Calculated properties

crystal  symmetry  system  theory  remark  result
tetragonal TiAl₃  #139  -  v2-sregTM  -  density of states within about 0.4 eV of the Fermi level 0.378 states/eV per atom
Ag12In6Sn  R-3  neutral In vacancy, 38-atom cell  r²SCAN  -  density of states within about 0.4 eV of the Fermi level 0.332 states/eV per atom
Sc8P4SeS3  Fmm2  -  SG4  -  density of states within about 0.4 eV of the Fermi level 0.368 states/eV per atom
orthorhombic Ta₃Ir₅  #65  -  vdW-DF-C09  -  density of states within about 0.4 eV of the Fermi level 0.682 states/eV per atom
tetragonal Sr₂IrPt₃Ge₄  #115  -  HSE12s  -  density of states within about 0.4 eV of the Fermi level 0.341 states/eV per atom
GeSi4C4Sn  Cm  -  r²SCAN  -  density of states within about 0.4 eV of the Fermi level 0.096 states/eV per atom
tetragonal Rh₂In₂Sn  #127  -  r²SCAN  -  density of states within about 0.4 eV of the Fermi level 0.419 states/eV per atom
orthorhombic PtPd₄Cu₃  #51  neutral palladium antisite on the platinum site, 32 atoms/cell  HSEsol  -  density of states within about 0.4 eV of the Fermi level 0.459 states/eV per atom
tetragonal Sc₄PdGa₃  #123  neutral palladium antisite on the scandium site (8-fold site), 32 atoms/cell  r²SCAN  -  density of states within about 0.4 eV of the Fermi level 0.561 states/eV per atom
hexagonal Mg₁₅Sb  #187  neutral magnesium vacancy (site 5 of 5), 48 atoms/cell  GGA-PBEsol  -  density of states within about 0.4 eV of the Fermi level 0.413 states/eV per atom
cubic Mg₄Bi₃  #220  neutral bismuth antisite on the magnesium site, 28 atoms/cell  r²SCAN+SOC  -  density of states within about 0.4 eV of the Fermi level 0.367 states/eV per atom
cubic TiTaWMo  #216  neutral molybdenum antisite on the tungsten site, 32 atoms/cell  r²SCAN  -  density of states within about 0.4 eV of the Fermi level 1.162 states/eV per atom
L12 TaRh3  Pm-3m  Mg substituting for Ta, 1 in 8  optB88-vdW  -  density of states within about 0.4 eV of the Fermi level 0.681 states/eV per atom
hexagonal Hf₆PtAl₂  #189  germanium substitutional on aluminum, 1 out of 6  r²SCAN  -  density of states within about 0.4 eV of the Fermi level 0.727 states/eV per atom
triclinic TiVMn₂S₈  #2  -  rVV10  doubtful  density of states within about 0.4 eV of the Fermi level 0.472 states/eV per atom; spin polarisation near the Fermi level -44.47 %; largest spin moment on one atom 2.589 μB; energy of mixing from TiMnS4 and VMnS4 in the C2/m structure 6.058 meV/atom
tetragonal Ca₅LaAg₄Ga₂  #123  middle pair  HISS  -  density of states within about 0.4 eV of the Fermi level 0.550 states/eV per atom